DFT results

body-centered cubic Ru by DFT (PBE) → near-Fermi-level density of states (DOS, window half-width ≈ 0.2 eV) 2.045 states/eV per atom, average Fermi velocity 3.536 10⁵ m/s
La2PbTiO6 (P4/mmm) by DFT (PBEsol) (remark: doubtful) → near-Fermi-level density of states (DOS, window half-width ≈ 0.2 eV) 0.503 states/eV per atom